Simulation summary

B2GP-PLYP-D3(BJ)//ωB97X-D3(BJ) gives gas-phase negative ion formation via e⁻ + HCN → CN + H⁻ (parent molecule: hydrogen cyanide) (remark: not checked against measurements) a thermochemical threshold energy at 0 K of 5.00 eV.
B2GP-PLYP-D3(BJ)//ωB97X-D3(BJ) predicts that the gas-phase dissociative ionization e⁻ + LaH(OMe)2 → LaH(OMe) + OCH3⁺ (rearranged) + 2 e⁻ (remark: not checked against measurements) has a thermochemical threshold energy at 0 K of 11.96 eV.
CCSD(T)//ωB97X-D3(BJ) gives the gas-phase dissociative electron attachment e⁻ + BCl2(NHMe) → BCl2 + NHMe⁻ (remark: not checked against measurements) a thermochemical threshold energy at 0 K of 5.17 eV.
ωB97M-V//ωB97X-D3(BJ) predicts that the gas-phase dissociative electron attachment e⁻ + GaMe2(SiH3) → GaMe(SiH3) + CH3⁻ (remark: not checked against measurements) has a thermochemical threshold energy at 0 K of 3.08 eV.